Simulation summary

DFT-PBEsol gives SnAl$_{2}$MnO$_{6}$ (space group R3) an elastic stiffness coefficient c$_{44}$ of 86.29 GPa, a largest atomic spin magnetic moment of 4.188 μB, a Poisson's ratio (Voigt–Reuss–Hill average) of 0.281, a longitudinal wave velocity of the polycrystalline aggregate of 7.685 km s⁻¹, an isotropic aggregate V$_{S}$ of 4.242 km s⁻¹ and a Debye characteristic temperature from elastic data of 654.2 K.